DFT results

Task: estimate the rMS-RPBEl result for tetragonal Ce2FeNiN in #123.
Answer: D(E) averaged from about 0.2 eV below to about 0.2 eV above EF 1.817 states/eV per atom